First-principles data

At the r²SCAN level, a (10-10) slab of Co2 Pd1 Si6 (space group No. 164) (film thickness 9.8 Å) shows a work function of 5.03 eV. According to PBEsol, the (001) surface of Hf2ZrCN2 (space group I4/mmm) (13.9 Å film) has a work function of 2.48 eV. At the RPBE level, a thin film exposing the (100) face of ordered PtGe0.5Si0.5 (about 7 Å thick, orientation given in the ordered crystal's axes, with tantalum in place of the outermost germanium) shows a work function of 4.25 eV. According to optB88-vdW, a two-dimensional crystal of Mo1 Re1 S6 W1 (space group No. 8) (1 monolayer) has a work function of 4.44 eV.